DFT results

[HSE06-D3(BJ) on r2SCAN+rVV10 geometries] 5-layer stack of WS2 in AbA BcB CbC BcB CbC stacking, site order: bottom to top, uppercase = anion (remark: not checked against measurements): potential step ΔV (upper minus lower vacuum) = -48.8 mV, perpendicular 2D polarization P⊥ (positive from bottom to top) = -0.432 pC/m